Computed values

| Compound | Space group | Case | Theory | Ground-state q_Bader(In) [e] | Δq_Bader(In) relative to the pristine bulk [e] |
|---|---|---|---|---|---|
| bixbyite In2O3 | Ia-3 | Ga_In–H_i, charge +1, on the In site with 6 O at 2.13 to 2.23 Å, atom: In with 6 O at 2.16 to 2.21 Å, 2.3 Å from the defect | DFT-r2SCAN | 1.94 | 0.00 |